{"formula": "Si2GeSn", "sg": "P3m1", "xc": "LDA+SOC", "lowest zone-centre optic mode frequency (negative when imaginary) [1/cm]": 51.26}
{"formula": "Mn6GaBi", "sg": "P-6m2", "xc": "PET-OMat-S (machine-learned potential)", "lowest zone-centre optic mode frequency (negative when imaginary) [1/cm]": 85.24}
{"formula": "BaAlGe", "sg": "P-6m2", "xc": "PET-MAD-S 1.6 (machine-learned potential)", "lowest zone-centre optic mode frequency (negative when imaginary) [1/cm]": 63.87}
{"formula": "rhombohedral Al4C3", "xc": "CHGNet 0.3.0 (machine-learned potential)", "lowest zone-centre optic mode frequency (negative when imaginary) [1/cm]": 141.7}